DFT results

Ca<sub>4</sub>La<sub>2</sub>O<sub>2</sub>Sb<sub>3</sub> (#139) / r2SCAN+rVV10 / La 5d orbital occupancy per atom: 1.9 / DOS-weighted average of E − E<sub>F</sub> over occupied La 5d states: -3.04 eV / La 4f orbital occupancy per atom: 0.2 / DOS-weighted average of E − E<sub>F</sub> over occupied La 4f states: -2.87 eV / Sb 5s orbital occupancy per atom: 1.6 / DOS-weighted average of E − E<sub>F</sub> over occupied Sb 5s states: -9.63 eV
Cm<sub>2</sub>SeF<sub>4</sub> (#166) / r²SCAN / F 2p orbital occupancy per atom: 5.5 / centre of gravity of the occupied F 2p states with respect to the top of the valence band: -5.16 eV